PBEsol run on Q³ α-cristobalite SiO2(101) surface (4.9 SiOH nm⁻²), band of the Hf-O stretch of OH bonded to Hf (the 3rd highest in wavenumber of 3 such; 2 modes per cell) at the reacting site before the step Hf-O-H* + HfCl4 → Hf-O-HfCl3* + HCl (earlier: HfCl4 binds at O-H and loses Cl as HCl, then H2O replaces the grafted group's Cl with OH, releasing HCl (three times)), lateral cell size 1.6 nm² (remark: not checked against measurements; rough, from few k-points) finished: in-plane infrared intensity I_x + I_y per cell = 400 km/mol
PBEsol run on Si(100)-(2×1)-H phase with all dimers doubly occupied as H–Si–Si–H, band of the umbrella of CH3 bonded to C (one mode per cell) at the reacting site after the step Si-H* + Si(nPr)Cl3 → Si-Si(nPr)Cl2* + HCl, lateral cell size 1.2 nm² (remark: not checked against measurements; the product may have lower forms) finished: IR intensity per cell with the field normal to the surface = 3.1 km/mol
rev-vdW-DF2 run on β-phase Si3N4 (0001) surface with areal densities of 6.0 NH2/nm² and 6.0 NH/nm², band of the rock of NH2 bonded to two Si (one mode per cell) at the reacting site before the step N-MoF5* + N2H4 → N-MoF4(NHNH2)* + HF (earlier: MoF6 binds at N-H and loses F as HF; one surface proton had also moved), lateral cell size 1.5 nm² (remark: not checked against measurements; less sure, as it couples to atoms that were held) finished: IR intensity per cell with the field normal to the surface = 1.6 km/mol
rev-vdW-DF2 run on hydroxyl-terminated α-Al2O3(0001) (15.3 μ-OH/nm²), band of the umbrella of CH3 bonded to O (3 modes per cell) at the reacting site after the step O-H* + Hf(OMe)4 → O-Hf(OMe)3* + MeOH, lateral cell size 1.4 nm² (remark: not checked against measurements; the product may have lower forms) finished: IR intensity per cell with the field normal to the surface = 0.8 km/mol
rev-vdW-DF2 run on hydroxylated monoclinic HfO2(-111) with terminal and bridging OH densities of 2.3 and 2.3 nm⁻² respectively, band of the scissor of CH2 bonded to C and S (one mode per cell) at the reacting site after the step OH* + EtSH → SEt* + H2O, lateral cell size 1.3 nm² (remark: not checked against measurements; the product may have lower forms) finished: IR intensity per cell with the field normal to the surface = 0.0 km/mol